DFT results

Compound  Symmetry  Method  B_0 [GPa]
orthorhombic Pb1 Pt5  Cmmm  hybrid DFT (HSE06)  215
trigonal Hg1 Se4 Zn3  P3m1  Stillinger-Weber (force field)  62
tetragonal Ba3 S7 Ti2  I4/mmm  DFT-PBEsol  68
orthorhombic Cd4 Te5 Zn1  Imm2  Stillinger-Weber (force field)  45
rhombohedral Pb8 S3 Se1 Te4  R3̄m  DFT-PBEsol  51
trigonal Ba1 In2 Mg2 Na1  P3̄m1  PET-OMat-S (machine-learned potential)  25
monoclinic Ba1 Br1 Cl1 H4 O2  Cm  MACE-MPA-0 (machine-learned potential)  17
trigonal Cd3 Hg3 S2 Se4  P3m1  Stillinger-Weber (force field)  56
hexagonal Hf3 N4 Nb1  P6̄m2  MACE-MPA-0 (machine-learned potential)  290
rhombohedral As1 Ca1 Cl1 Hg1  R3̄m  rVV10  42
MgLu2HfO6  R-3  PET-OMAD-S (machine-learned potential)  127
tetragonal Ag1 Ca1 Si2 Zn1  I4̄m2  PET-OMAD-S (machine-learned potential)  81